DFT results

We ran transition-state theory on optB88-vdW//r2SCAN+rVV10 on H2 adsorbed on hydroxylated monoclinic ZrO2(-111), with 4.5 bridging OH per nm², carrying the product of Ru(C6H6)(chd) → Ru(C6H6)* + chd (1.33 nm² surface unit cell, gas-phase pressure of 10 Pa) (remark: not checked against measurements) and found that its log10 of the equilibrium fractional coverage of the molecular (non-dissociated) precursor state at 250 °C, ignoring its reactions is -8.2.
We ran transition-state theory on optB88-vdW//r2SCAN+rVV10 on (cyclopentadienyl)tris(dimethylamido)hafnium adsorbed on a full inhibitor layer of benzotriazole (bound by benzotriazole + OH* → C6H4N3* + H2O; 4.2 per nm²) on a-HfO2 with an OH site density of 6.7 sites/nm² (1.19 nm² surface unit cell, gas-phase pressure of 10 Pa) (remark: not checked against measurements; one patch of a glass that a learned potential made; with estimated vibrations) and found that its log10 of the equilibrium fractional coverage of the molecular (non-dissociated) precursor state at 250 °C, ignoring its reactions is -4.7.
We ran transition-state theory on r2SCAN+rVV10 on bis(1-dimethylamino-2-propoxo)copper adsorbed on bare Cu(111) (1.48 nm² cell, gas at 10 Pa) (remark: a lower, reacted state exists) and found that its log10 of the equilibrium fractional coverage of the molecular (non-dissociated) precursor state at 250 °C, ignoring its reactions is 0.0.
When H2O adsorbed on a full inhibitor layer of diethyl sulfide (bound by Et2S → C2H5S* + C2H5*; 2.5 per nm²) on clean ruthenium (0001) surface (1.57 nm² surface unit cell, gas-phase pressure of 10 Pa) is calculated with transition-state theory on rev-vdW-DF2//r2SCAN+rVV10 (remark: r2SCAN+rVV10 missed its lab check on layers' densities and losses; the reference surface relaxed to a lower form), the log10 of the equilibrium fractional coverage of the molecular (non-dissociated) precursor state at 250 °C, ignoring its reactions is -8.9.
When tricarbonyl(cycloheptatriene)molybdenum adsorbed on a full inhibitor layer of pyridine (bound by pyridine → C5H4N* + ½ H2; 4.5 per nm²) on TiN (100), bare (1.78 nm² surface unit cell, gas-phase pressure of 10 Pa) is calculated with transition-state theory on optB88-vdW//r2SCAN+rVV10 (remark: not checked against measurements; its electronic state is in doubt; with estimated vibrations), the log10 of the equilibrium fractional coverage of the molecular (non-dissociated) precursor state at 250 °C, ignoring its reactions is -7.8.
When bis(ethylcyclopentadienyl)ruthenium adsorbed on a full inhibitor layer of butanethiol (bound by BuSH → C4H9S* + H*; 4.4 per nm²) on bare NiSi(010), in the setting Pnma, whose b is the shortest axis (1.13 nm² cell, gas at 10 Pa) is calculated with transition-state theory on rev-vdW-DF2//r2SCAN+rVV10 (remark: not checked against measurements; the slab has a lower form; with estimated vibrations), the log10 of the equilibrium fractional coverage of the molecular (non-dissociated) precursor state at 250 °C, ignoring its reactions is -8.4.
We ran transition-state theory on ωB97M-V//r2SCAN+rVV10 on (benzene)(1,3-cyclohexadiene)ruthenium adsorbed on β-Si3N4(0001) with 6.0 OH and 6.0 NH per nm² (1.50 nm² cell, gas at 10 Pa) (remark: not checked against measurements; the slab has a lower form) and found that its log10 of the equilibrium fractional coverage of the molecular (non-dissociated) precursor state at 250 °C, ignoring its reactions is -6.7.
We ran transition-state theory on optB88-vdW//r2SCAN+rVV10 on triisobutylaluminium adsorbed on a full inhibitor layer of aniline (bound by aniline → C6H6N* + ½ H2; 2.7 per nm²), less one molecule per cell, on clean tungsten (110) surface (1.48 nm² surface unit cell, gas-phase pressure of 10 Pa) (remark: not checked against measurements; with estimated vibrations) and found that its log10 of the equilibrium fractional coverage of the molecular (non-dissociated) precursor state at 250 °C, ignoring its reactions is 0.0.
When MoF6 adsorbed on a-InGaZnO4 with an OH site density of 6.9 sites/nm² (1.16 nm² surface unit cell, gas-phase pressure of 10 Pa) is calculated with transition-state theory on optB88-vdW//r2SCAN+rVV10 (remark: not checked against measurements; a lower, reacted state exists; includes a rearrangement of the surface; one patch of a glass that a learned potential made; the slab has a lower form), the log10 of the equilibrium fractional coverage of the molecular (non-dissociated) precursor state at 250 °C, ignoring its reactions is 0.0.
We ran transition-state theory on rev-vdW-DF2//r2SCAN+rVV10 on MoO2Cl2 adsorbed on a full inhibitor layer of octylphosphonic acid (bound by OctPO3H2 → OctPO3H2*; 4.5 per nm²) on a-Al2O3 with an OH site density of 7.2 sites/nm² (1.11 nm² surface unit cell, gas-phase pressure of 10 Pa) (remark: not checked against measurements; one patch of a glass that a learned potential made; the reference layer relaxed to a lower form; the slab has a lower form; with estimated vibrations) and found that its log10 of the equilibrium fractional coverage of the molecular (non-dissociated) precursor state at 400 °C, ignoring its reactions is -10.8.
We ran transition-state theory on ωB97M-V//r2SCAN+rVV10 on (tert-butyl)phosphine adsorbed on Si0.5Ge0.5(100)-(2×1), with one H on each dimer atom (1.22 nm² cell, gas at 10 Pa) (remark: not checked against measurements; one random arrangement of the alloy) and found that its log10 of the equilibrium fractional coverage of the molecular (non-dissociated) precursor state at 250 °C, ignoring its reactions is -8.4.
We ran transition-state theory on r2SCAN+rVV10 on H2O adsorbed on a full inhibitor layer of (dimethylamino)dimethyl(octyl)silane (bound by SiMe2(nOct)(NMe2) + H* → SiC10H23* + C2H7N; 2.8 per nm²) on a-SiO2 with an OH site density of 4.1 sites/nm² (1.45 nm² surface unit cell, gas-phase pressure of 10 Pa) (remark: this method missed its lab check on layers' densities and losses; one patch of a glass that a learned potential made; the reference surface relaxed to a lower form; the slab has a lower form) and found that its log10 of the equilibrium fractional coverage of the molecular (non-dissociated) precursor state at 250 °C, ignoring its reactions is -7.4.
When tricarbonyl(1,3-cyclohexadiene)ruthenium adsorbed on bare Co(0001) (0.84 nm² cell, gas at 10 Pa) is calculated with transition-state theory on optB88-vdW//r2SCAN+rVV10 (remark: not checked against measurements), the log10 of the equilibrium fractional coverage of the molecular (non-dissociated) precursor state at 250 °C, ignoring its reactions is 0.0.
We ran transition-state theory on rev-vdW-DF2//r2SCAN+rVV10 on (cyclopentadienyl)indium adsorbed on a full inhibitor layer of aniline (bound by aniline → C6H6N* + ½ H2; 2.6 per nm²), less one molecule per cell, on clean molybdenum (110) surface (1.54 nm² surface unit cell, gas-phase pressure of 10 Pa) (remark: not checked against measurements; with estimated vibrations) and found that its log10 of the equilibrium fractional coverage of the molecular (non-dissociated) precursor state at 250 °C, ignoring its reactions is 0.0.
When MoO2Cl2 adsorbed on a full inhibitor layer of ethanol (bound by EtOH + OH* → C2H5O* + H2O; 3.4 per nm²) on Mo native oxide, modeled as a-MoO3 with 4.1 OH/nm² (1.46 nm² surface unit cell, gas-phase pressure of 10 Pa) is calculated with transition-state theory on ωB97M-V//r2SCAN+rVV10 (remark: not checked against measurements; one patch of a glass that a learned potential made; with estimated vibrations), the log10 of the equilibrium fractional coverage of the molecular (non-dissociated) precursor state at 400 °C, ignoring its reactions is -8.6.
We ran transition-state theory on ωB97M-V//r2SCAN+rVV10 on H2 adsorbed on product state of O-H* + RuCpEt(CO)2 → O-Ru(C5H5)(CO)2* + C2H6 on amorphous TiO2 with 4.1 OH per nm² (1.46 nm² surface unit cell, gas-phase pressure of 10 Pa) (remark: not checked against measurements; one patch of a glass that a learned potential made) and found that its log10 of the equilibrium fractional coverage of the molecular (non-dissociated) precursor state at 250 °C, ignoring its reactions is -7.8.